DFT results

At the LAK on r²SCAN geometries level, a Zn atom (bonded to 4 O at 1.93 to 2.00 Å) in a-GaZnO (Ga:Zn = 1:5) (non-defective cell, melt-quench realization 4) (remark: such values missed their lab check; a learned potential made the glass) shows a QCC C_Q for Zn-67 of -16.3 MHz. At the r²SCAN with semicore states level, a Zn atom (bonded to 4 O at 1.93 to 2.05 Å) in a-GaZnO (Ga:Zn = 1:1) (non-defective cell, melt-quench realization 6) (remark: such values missed their lab check; a learned potential made the glass) shows a QCC C_Q for Zn-67 of 19.6 MHz. According to LAK on r²SCAN geometries, a Zn atom (bonded to 4 O; 3.60 Å from the defect) at an O vacancy holding two H (charge +2; as one H on metal and a hydroxyl; the missing O was bonded to 1 In, 1 Ga and 2 Zn; nearest metals Ga at 1.9 Å, Zn at 2.0 Å, In at 2.6 Å, Ga at 3.3 Å and Zn at 3.5 Å) in amorphous In-Ga-Zn-O (In:Ga:Zn = 1:1:4) (remark: such values missed their lab check; a learned potential made the glass; the structure isn't a minimum in HSE06) has a QCC C_Q for Zn-67 of -28.7 MHz. At the HSE06 on r²SCAN geometries level, a Zn atom (bonded to 5 O; to 4 O without the defect; 2.57 Å from the defect) at an O vacancy holding one H (charge -1; as H on metal; the missing O was bonded to 2 Ga; nearest metals Ga at 1.9 Å, Ga at 2.3 Å, Zn at 2.6 Å, Ga at 2.9 Å and Zn at 3.0 Å) in amorphous In-Ga-Zn-O (In:Ga:Zn = 1:4:1) (remark: such values missed their lab check; a learned potential made the glass; metals trap two of the electrons, and in HSE06 such forms are almost never as stable as charge +1) shows a QCC C_Q for Zn-67 of 23.7 MHz. According to LAK on r²SCAN geometries, a Zn atom (with a share of the trapped electrons; neighbours O at 1.99, 2.00 and 2.02 Å; nearest metal Zn at 2.48 Å; 1.78 Å from the defect) at an O vacancy (charge 0; the missing O was bonded to 4 Zn; nearest metals Zn at 1.6 Å, Zn at 1.7 Å, Zn at 1.8 Å, Zn at 2.4 Å and Zn at 3.4 Å) in a-InZnO (In:Zn = 1:2) (remark: such values missed their lab check; a learned potential made the glass; the sign means little, as η is near 1) has a QCC C_Q for Zn-67 of -5.9 MHz and a η<sub>Q</sub> of 0.90. At the r2SCAN meta-GGA level, a Zn atom (bonded to 4 O; 3.37 Å from the defect) at an O vacancy (charge +2; the missing O was bonded to 1 In and 1 Ga; nearest metals In at 2.3 Å, Zn at 2.9 Å, Ga at 3.1 Å, In at 3.2 Å and In at 3.3 Å) in a-InGaZnO<sub>4</sub> model prepared by cooling at 3 K/ps (remark: such values missed their lab check; a learned potential made the glass; includes a lasting rearrangement of the glass) shows a QCC C_Q for Zn-67 of -20.6 MHz and a η<sub>Q</sub> of 0.41. According to HSE06 on r²SCAN geometries, a Zn atom (bonded to 4 O; 3.35 Å from the defect) at interstitial H (charge -1; as H on metal; nearest metals Zn at 1.7 Å, Ga at 1.8 Å, Ga at 2.7 Å, Zn at 2.8 Å and Zn at 3.0 Å) in a-GaZnO (Ga:Zn = 1:2) (remark: such values missed their lab check; a learned potential made the glass; usually not the lowest form at this charge; includes a lasting rearrangement of the glass) has a QCC C_Q for Zn-67 of 17.6 MHz. At the r²SCAN with semicore states level, a Zn atom (bonded to 4 O at 1.92 to 2.00 Å) in a-InZnO (In:Zn = 1:3) (non-defective cell, melt-quench realization 5) (remark: such values missed their lab check; a learned potential made the glass) shows a QCC C_Q for Zn-67 of -15.3 MHz. At the LAK on r²SCAN geometries level, a Zn atom (bonded to 4 O at 1.95 to 2.07 Å) (the higher in coupling of 2 such) in a-InZnO (In:Zn = 1:1) (non-defective cell, melt-quench realization 5) (remark: such values missed their lab check; a learned potential made the glass) shows a QCC C_Q for Zn-67 of -16.3 MHz. At the r2SCAN meta-GGA level, a Zn atom (bonded to 4 O; 2.28 Å from the defect) at an O vacancy with one H 2.7 Å away (charge -1; as H on metal; the missing O was bonded to 3 In and 1 Zn; the metals nearest to the vacant site are In at 1.5 Å, In at 2.1 Å, Zn at 2.2 Å, In at 2.4 Å and In at 3.7 Å) in amorphous In-Zn oxide (In:Zn = 2:1) (remark: such values missed their lab check; a learned potential made the glass; it may ionize in a larger cell; metals trap two of the electrons, and in HSE06 such forms are almost never as stable as charge +1; the sign means little, as η is near 1) shows a QCC C_Q for Zn-67 of 13.7 MHz and a η<sub>Q</sub> of 0.96. According to HSE06 on r²SCAN geometries, a Zn atom (bonded to 5 O; 3.54 Å from the defect) at interstitial H (charge +1; as a hydroxyl; nearest metals Zn at 2.4 Å, In at 2.7 Å, In at 2.7 Å, In at 2.8 Å and Zn at 2.9 Å) in amorphous In-Ga-Zn-O (In:Ga:Zn = 2:1:2) (remark: such values missed their lab check; a learned potential made the glass) has a QCC C_Q for Zn-67 of 35.3 MHz. At the r²SCAN with semicore states level, a Zn atom (bonded to 4 O at 1.95 to 2.03 Å) in a-GaZnO (Ga:Zn = 2:1) (non-defective cell, melt-quench realization 7) (remark: such values missed their lab check; a learned potential made the glass) shows a QCC C_Q for Zn-67 of 38.0 MHz.